Crystal, System, Theory, Remark, Result
"ZnO, layered hexagonal, buckling suppressed by constraint, Mg dopant on 50% of cation sites", "lattice-matched in plane to wurtzite (0001), biaxially strained by 0%, one SQS supercell (Zn24Mg24O48)", PBEsol, the same calculation in HSE06 missed its lab check, calculated VBM–CBM gap (counting any defect levels) 2.19 eV
Be-substituted rocksalt MgO (4 Be_Mg per 16-f.u. cell), "(111)-oriented film epitaxially constrained to the NbN lattice, one special quasirandom structure, space group P1", DD-PBE0 on r2SCAN+rVV10 geometries, not checked against measurements; the rock-salt cell is probably only metastable; the rock-salt cell is far from its ideal form; for one orientation of the dopants, calculated VBM–CBM gap 6.88 eV
polar orthorhombic (Pca21) HfO2 with Bi on 6.25% of the cation sites and compensating vacancies on 1.56% of the O sites, "stress-free, one quasi-random Hf30Bi2O63 cell", r2SCAN, not checked against measurements, calculated VBM–CBM gap (counting any defect levels) 3.04 eV
perovskite-type PbTiO3, "biaxially strained (001) film, ε = -2%, space group P4mm", HSE06 on r2SCAN+rVV10 geometries, not checked against measurements, calculated VBM–CBM gap 2.95 eV
rutile TiO2, "(101) film at +2% biaxial strain, space group P1", HSE06 on r2SCAN+rVV10 geometries, not checked against measurements; its symmetry isn't settled, calculated VBM–CBM gap 3.45 eV
polar Pca2₁ phase of ZrO2 with 6.25 cat.% Ce, "in-plane lattice fixed to the polar phase's (001) plane at -1% biaxial strain, most stable orientation of this phase, one Zr30Ce2O64 special quasirandom structure", HSE06 on r2SCAN+rVV10 geometries, not checked against measurements, calculated VBM–CBM gap (counting any defect levels) 4.04 eV
Ba2TiO4 member of the Ruddlesden-Popper homologous series, "I4/mmm, stress-free", LDA, this method missed its lab check; functionals give different space groups, calculated VBM–CBM gap 1.72 eV
polar orthorhombic (Pca21) ZrO2 with Be on 9.38% of the cation sites and compensating vacancies on 4.69% of the O sites, "stress-free, one quasi-random Zr29Be3O61 cell", HSE06 on r2SCAN+rVV10 geometries, not checked against measurements; a more distorted form of the stress-free polar phase is lower, calculated VBM–CBM gap (counting any defect levels) 5.27 eV